{"formula": "Cl6 H8 Mo1 N2", "sg": "No. 12", "xc": "r2SCAN+U+rVV10", "spacing between the uppermost valence band and the next one of like spin [eV]": 0.00}
{"formula": "As4 Ca3 Pt2 Zn2", "sg": "No. 164", "xc": "DFT-r2SCAN", "average QTAIM charge of Ca [e]": 1.47, "average QTAIM charge of Pt [e]": -1.00, "average QTAIM charge of Zn [e]": 0.56, "average QTAIM charge of As [e]": -0.88}
{"formula": "YNi3Ga2", "sg": "Cmmm", "xc": "DFT-r2SCAN", "intraband plasma frequency [eV]": 5.18, "r.m.s. Fermi speed [×10⁵ m/s]": 4.57, "ρ0 × λ [×10⁻¹⁶ Ω m²]": 9.31, "lowest free-carrier plasma energy [eV]": 5.08, "maximum plasma frequency [eV]": 5.38, "ρλ product along the best axis [×10⁻¹⁶ Ω m²]": 8.60}
{"formula": "Ir2 Pd1 Ti3", "sg": "No. 123", "xc": "DFT-r2SCAN", "optical dielectric constant (real part, 633 nm)": 7.0, "imaginary relative permittivity (2nk) at 633 nm": 20}
{"formula": "(C2H6OS)(CHBr3)", "sg": "No. 9", "xc": "r2SCAN+rVV10", "incompressibility [GPa]": 10}
{"formula": "Co4 Pd1 Se8", "sg": "No. 216", "xc": "DFT-r2SCAN", "G [GPa]": 23.0, "Young's modulus [GPa]": 62.5, "Poisson's coefficient ν": 0.36, "density ρ [g/cc]": 6.52, "bulk modulus of elasticity [GPa]": 74.9, "universal anisotropy index A^U": 0.97}
{"formula": "Cu2 Li1 O3", "sg": "No. 59", "xc": "DFT-r2SCAN", "ΔEf [eV per atom]": -1.08}
{"formula": "Au5 Ga2 Zn2", "sg": "No. 12", "xc": "DFT-r2SCAN", "second-order elastic constant C44 [GPa]": 21.2, "second-order elastic constant C55 [GPa]": 33.4, "second-order elastic constant C66 [GPa]": 9.8, "second-order elastic constant C15 [GPa]": -13.1, "second-order elastic constant C25 [GPa]": 6.7, "second-order elastic constant C35 [GPa]": -22.4}
{"formula": "CrPdAs", "sg": "Pnma", "xc": "DFT-r2SCAN", "ΔEf [eV per atom]": -0.34}
{"formula": "CaSi6N8", "sg": "Imm2", "xc": "r2SCAN shifted to the HSE06 gap", "refractive index n along [100] at λ = 589 nm": 2.05, "index of refraction for b-polarized light (589 nm)": 2.04, "nc(589 nm)": 2.09}
{"formula": "O3 Rb3 S1 V1", "sg": "No. 11", "xc": "DFT-r2SCAN", "Pugh's ratio B/G": 1.73, "longitudinal wave speed cL [km/s]": 3.55, "transverse wave speed cT [km/s]": 2.03, "average speed of sound [km/s]": 2.25, "θ_Debye [K]": 236, "minimum lattice thermal conductivity [W/m-K]": 0.52}
{"formula": "Ir9 Sc1 Ta2", "sg": "No. 123", "xc": "DFT-r2SCAN", "σ_abs/V for a small spherical nanoparticle in water at λ = 400–700 nm [μm²/μm³]": 7.2, "σ_abs/V for a small spherical nanoparticle in water at λ = 700–1350 nm [μm²/μm³]": 4.8}